First-principles data

Within DFT-HSE06, NaAlTe2 in I4/mcm is found to have a magnetization M of 0.0 μ_B/atom.
Hf2CS MAX phase in P63/mmc was studied in r2SCAN+rVV10, where its magnetization M equals 0.0 μ_B/atom.
Within r2SCAN+rVV10, BiSc3Te2 in C2/m is found to have a magnetization M of 0.0 μ_B/atom.
NaZn2F5 in Cmcm was studied in r2SCAN+rVV10, where its magnetization M equals 0.0 μ_B/atom.
Within r2SCAN+rVV10, LiN3 in C2/m is found to have a magnetization M of 0.0 μ_B/atom.
Pd2PtCu in Cmmm was studied in DFT-r2SCAN, where its magnetization M equals 0.0 μ_B/atom.
K7Ca8Bi8ZnCl48 in P1 was studied in HSEsol (remark: the magnetic order is undecided), where its magnetization M equals 0.0 μ_B/atom.
CuGeAsSe in R3m was studied in DFT-r2SCAN, where its magnetization M equals 0.0 μ_B/atom.
HgGa4As4Se in R3m was studied in DFT-r2SCAN, where its magnetization M equals 0.0 μ_B/atom.
Within DFT-r2SCAN, Zr35Ti36CoAl36 in R-3m (remark: the magnetic order is undecided) is found to have a magnetization M of 0.0 μ_B/atom.
YZn8Ti7F48 in R-3 was studied in r2SCAN0 (remark: the magnetic order is undecided), where its magnetization M equals 0.0 μ_B/atom.
Within r2SCAN+rVV10, PdPS in Pbcn is found to have a magnetization M of 0.0 μ_B/atom.